DFT results

Fe2P2O7, (010) slab, ~12 Å thick, outermost Fe replaced by Cr | r2SCAN meta-GGA | net spin moment: 0.73 μ_B/atom
CaCu3Si4O12 (Im-3) | B3LYP | net spin moment: 0.15 μ_B/atom
Rh4CoGa5 (P4/mmm), (110) surface, 8.4 Å film | DFT (PBEsol) | net spin moment: 0.02 μ_B/atom
BaMnP2Se8 (P-3) | HSE12s | net spin moment: 0.25 μ_B/atom
MnAu4Ag (1 0 1) surface (P4/mmm), slab thickness = 6.3 Å | DFT (PBEsol) (remark: not the ground state) | net spin moment: 0.74 μ_B/atom
MnCo3Ga4 (P4/mmm) | PBEsol+SOC | net spin moment: 0.31 μ_B/atom
InZnVF6 (P312) | HSE06 hybrid DFT | net spin moment: 0.22 μ_B/atom
EuIn2Ir4Ge4 (1 0 0) surface (I-42m), slab thickness = 10.4 Å | r2SCAN meta-GGA | net spin moment: 0.68 μ_B/atom